[ωB97M-V/C-PCM//B3LYP-D4] the aqueous cleavage of the Si-N bond of Si(NH2)3-NHSiH3 (a cluster model of silicon nitride) by water, 3 further explicit waters, in pure water, associative path (remark: this method missed its lab check; in ωB97M-V/SMD it lies below a neighboring minimum, so is no barrier from that side): Gibbs energy of the third transition state relative to the separated reactants (H transfer, 25 °C) = 35.5 kJ/mol
[r2SCAN-D4/SMD//B3LYP-D4] acid hydrolysis of the Si–O bond in the SiO2 cluster model Si(OH)F2-OSiH3 by aqueous H3O⁺, 3 extra explicit H2O, [etchant] = 1 M, associative pathway (remark: this method missed its lab check; in ωB97M-V/SMD it lies below a neighboring minimum, so is no barrier from that side; probably too high, as the hydronium must stay beside the bond): Gibbs energy of the third transition state relative to the separated reactants (H transfer, 25 °C) = 63.2 kJ/mol
[DLPNO-CCSD(T)/CBS//B3LYP-D4 plus ωB97M-V/SMD solvation] aqueous-phase water attack on the H-rich nitride or polysilazane model cluster SiH(NH2)2-NHSiH3 with rupture of the Si–N bond, pure water, 3 explicit water molecules added, via the associative pathway (remark: this method missed its lab check; in ωB97M-V/SMD it lies below a neighboring minimum, so is no barrier from that side): Gibbs energy of the third transition state relative to the separated reactants (H transfer, 25 °C) = 27.0 kJ/mol
[LC-ωPBE-D3(BJ)/SMD//B3LYP-D4] aqueous cleavage of the Si-O bond of Si(OPO(OH)2)(OSiH3)2-OSiH3 (a cluster model of SiO2) by water (helped by H3PO4), 3 extra explicit H2O, [etchant] = 1 M, associative pathway (remark: this method missed its lab check; in ωB97M-V/SMD it lies below a neighboring minimum, so is no barrier from that side): Gibbs energy of the third transition state relative to the separated reactants (Si-O breaks, 25 °C) = 30.9 kJ/mol
[ωB97M-V/SMD//B3LYP-D4] scission of the Si-N bond of Si(OH)3-NH2 (a Si3N4 model cluster) by OH⁻ in aqueous solution, 4 extra explicit H2O, [etchant] = 1 M, associative pathway (remark: this method missed its lab check; in ωB97M-V/SMD it lies below a neighboring minimum, so is no barrier from that side): Gibbs energy of the third transition state relative to the separated reactants (H transfer, 25 °C) = -1.5 kJ/mol
[r2SCAN-D4/SMD//B3LYP-D4] reaction of H3PO4 with SiF3–OSi(OH)3 (model compound for SiO2) that cleaves the Si–O linkage in aqueous solution, 3 extra explicit H2O, [etchant] = 1 M, associative pathway (remark: this method missed its lab check; in ωB97M-V/SMD it lies below a neighboring minimum, so is no barrier from that side): Gibbs energy of the third transition state relative to the separated reactants (H transfer, 25 °C) = 10.2 kJ/mol
[LC-ωPBE-D3(BJ)/SMD//B3LYP-D4] aqueous cleavage of the Si-N bond of Si(NH2)2-NH in the ring Si(NH2)2NH(SiH2NH)2 (a cluster model of silicon nitride) by water, pure water, 3 explicit water molecules added, via the associative pathway (remark: this method missed its lab check; in ωB97M-V/SMD it lies below a neighboring minimum, so is no barrier from that side): Gibbs energy of the third transition state relative to the separated reactants (Si-N breaks and H transfer, 25 °C) = 21.6 kJ/mol
[r2SCAN-D4/SMD//B3LYP-D4] the aqueous cleavage of the Si-O bond of Si(CH3)(OH)2-OSiH3 (a cluster model of a low-k organosilicate) by HF with H3O⁺, 3 further explicit waters, etchant at 1 mol/L, its parts already together, associative path (remark: this method missed its lab check; in ωB97M-V/SMD it lies below a neighboring minimum, so is no barrier from that side): Gibbs energy of the third transition state relative to the separated reactants (Si-O breaks and H transfer, 25 °C) = 41.9 kJ/mol
[PBE0-D3(BJ)/SMD//B3LYP-D4] aqueous cleavage of the Si-O bond of Si(OH)3-OH by HF with HCl, 3 additional explicit water molecules, 1 M preassociated etchant, associative pathway (remark: this method missed its lab check): Gibbs energy of the third transition state relative to the separated reactants (Si-O breaks, 25 °C) = 20.2 kJ/mol, Gibbs energy of the product complex relative to the separated reactants (25 °C) = -15.3 kJ/mol
[LC-ωPBE-D3(BJ)/SMD//B3LYP-D4] aqueous cleavage of the Ge-O bond of GeF3-OSiH3 (a cluster model of SiGe's oxide) by H2O2 (keeping its O-O bond), 3 extra explicit H2O, [etchant] = 1 M, associative pathway (remark: this method missed its lab check; in ωB97M-V/SMD it lies below a neighboring minimum, so is no barrier from that side): Gibbs energy of the third transition state relative to the separated reactants (H transfer, 25 °C) = -13.1 kJ/mol
[LC-ωPBE-D3(BJ)/SMD//B3LYP-D4] Si–N scission by HF2⁻(aq) at Si(OH)2-NH in cyclo-Si(OH)2NH(SiH2NH)3 (Si3N4 cluster model), 3 extra explicit H2O, [etchant] = 1 M, associative pathway (remark: this method missed its lab check; in ωB97M-V/SMD it lies below a neighboring minimum, so is no barrier from that side): Gibbs energy of the third transition state relative to the separated reactants (Si-N breaks, 25 °C) = 22.9 kJ/mol
[LC-ωPBE-D3(BJ)/SMD//B3LYP-D4] cleavage of the Si–O bond in SiH3-OH by aqueous HF, 3 extra explicit H2O, [etchant] = 1 M, associative pathway (remark: this method missed its lab check; no saddle was found, so a constrained structure stands in for it): Gibbs energy of the third transition state relative to the separated reactants (Si-O breaks, 25 °C) = 14.4 kJ/mol
[LC-ωPBE-D3(BJ)/SMD//B3LYP-D4] aqueous cleavage of the Si-N bond of Si(OH)3-N(SiH3)2 (a cluster model of silicon nitride) by NH2OH (by its O), 3 extra explicit H2O, [etchant] = 1 M, associative pathway (remark: this method missed its lab check; in ωB97M-V/SMD it lies below a neighboring minimum, so is no barrier from that side): Gibbs energy of the third transition state relative to the separated reactants (Si-N breaks, 25 °C) = 63.0 kJ/mol
[LC-ωPBE-D3(BJ)/SMD//B3LYP-D4] Ge–Si bond oxidation by aqueous HO2⁻ in the Ge(OSiH3)3-SiH3 cluster model of native-oxide-covered SiGe, stepwise oxidation mechanism, 3 additional explicit waters, etchant concentration 1 mol/L (remark: this method missed its lab check; in ωB97M-V/SMD it lies below a neighboring minimum, so is no barrier from that side): Gibbs energy of the third transition state relative to the separated reactants (Ge-Si breaks, 25 °C) = 7.3 kJ/mol
[LC-ωPBE-D3(BJ)/SMD//B3LYP-D4] wet-etch reaction in which HF in water breaks the Si-Si bond of silicon modeled as a Si(SiH3)2(OH)-SiH3 cluster, 6 extra explicit H2O, [etchant] = 1 M, associative pathway (remark: this method missed its lab check; in ωB97M-V/SMD it lies below a neighboring minimum, so is no barrier from that side): Gibbs energy of the third transition state relative to the separated reactants (H transfer, 25 °C) = 99.4 kJ/mol
[ωB97M-V/C-PCM//B3LYP-D4] aqueous cleavage of the Si-O bond of Si(OSiH3)2(CH3)-OSiH3 (a cluster model of a low-k organosilicate) by HF with acetic acid, 3 additional explicit water molecules, 1 M preassociated etchant, associative pathway (remark: this method missed its lab check; in ωB97M-V/SMD it lies below a neighboring minimum, so is no barrier from that side): Gibbs energy of the third transition state relative to the separated reactants (Si-O breaks, 25 °C) = 54.6 kJ/mol
[LC-ωPBE-D3(BJ)/SMD//B3LYP-D4] the aqueous cleavage of the Si-N bond of Si(NHSiH3)3-NH2 (a cluster model of silicon nitride) by OH⁻, 3 further explicit waters, etchant at 1 mol/L, associative path (remark: this method missed its lab check; in ωB97M-V/SMD it lies below a neighboring minimum, so is no barrier from that side): Gibbs energy of the third transition state relative to the separated reactants (Si-N breaks and H transfer, 25 °C) = 16.6 kJ/mol
[ωB97M-V/C-PCM//B3LYP-D4] F⁻-assisted reaction Si(OSiH3)2(OH)-OSiH3 + H2O (aq, Si-O cleavage, SiO2 cluster model), 3 extra explicit H2O, [etchant] = 1 M, associative pathway (remark: this method missed its lab check; in ωB97M-V/SMD it lies below a neighboring minimum, so is no barrier from that side): Gibbs energy of the third transition state relative to the separated reactants (H transfer, 25 °C) = 57.9 kJ/mol
[ωB97M-V/SMD//B3LYP-D4] aqueous cleavage of the Si-Si bond of SiH(OSiH3)2-SiH3 (a cluster model of silicon's native oxide) by water, pure water, 3 explicit water molecules added, via the associative pathway (remark: this method missed its lab check; in ωB97M-V/SMD it lies below a neighboring minimum, so is no barrier from that side): Gibbs energy of the third transition state relative to the separated reactants (2 H transfers, 25 °C) = 60.9 kJ/mol
[LC-ωPBE-D3(BJ)/SMD//B3LYP-D4] reaction of HF with InCl2(H2O)–AsH2 (model compound for InAs) that cleaves the In–As linkage in aqueous solution, pathway with the entering group first bound to the metal, at 1 M etchant with 3 more explicit waters (remark: this method missed its lab check; the vibrations don't confirm a saddle; includes the metal's uptake of water; the metal may hold too few waters): Gibbs energy of the third transition state relative to the separated reactants (In-As breaks, 25 °C) = 33.9 kJ/mol
[r2SCAN-D4/SMD//B3LYP-D4] aqueous cleavage of the Ga-N bond of Ga(OH)2(H2O)-NHGa(OH)2(H2O) (a cluster model of GaN) by oxalic acid, pathway with the entering group first bound to the metal, at 1 M etchant with 3 more explicit waters (remark: this method missed its lab check; no saddle was found, so a constrained structure stands in for it; includes the metal's uptake of water; the metal may hold too few waters; forms with a further bridge, which can be much lower, were left out): Gibbs energy of the third transition state relative to the separated reactants (Ga-N breaks, 25 °C) = -7.9 kJ/mol
[ωB97M-V/SMD//B3LYP-D4] scission of the Si-N bond of Si(NHSiH3)2F-NHSiH3 (a Si3N4 model cluster) by H2F3⁻ in aqueous solution, 3 extra explicit H2O, [etchant] = 1 M, associative pathway (remark: this method missed its lab check): Gibbs energy of the third transition state relative to the separated reactants (Si-N breaks, 25 °C) = 6.5 kJ/mol, Gibbs energy of the product complex relative to the separated reactants (25 °C) = -62.1 kJ/mol
[r2SCAN-D4/SMD//B3LYP-D4] reaction of HCl with InCl2(H2O)–AsH2 (model compound for InAs) that cleaves the In–As linkage in aqueous solution, extra explicit H2O: 3, etchant: 1 mol/L, preassociated, pathway: metal binds incoming ligand first (remark: this method missed its lab check; in ωB97M-V/SMD it lies below a neighboring minimum, so is no barrier from that side; the vibrations don't confirm a saddle; includes the metal's uptake of water; the metal may hold too few waters): Gibbs energy of the third transition state relative to the separated reactants (In-As breaks, 25 °C) = 6.6 kJ/mol
[r2SCAN-D4/SMD//B3LYP-D4] aqueous reaction of water with the GeO2 model cluster GeCl2(OH)-OGeH3 that breaks the Ge–O bond, pure water, 3 explicit water molecules added, via the associative pathway (remark: this method missed its lab check; in ωB97M-V/SMD it lies below a neighboring minimum, so is no barrier from that side): Gibbs energy of the third transition state relative to the separated reactants (H transfer, 25 °C) = 9.9 kJ/mol